Computed values

crystal  space group  system  method  volume [Å³ per atom]
MgSnO2  I4mm  +1% biaxial strain in the (100) plane  PET-OMat-S+D3(BJ) (machine-learned potential)  17.1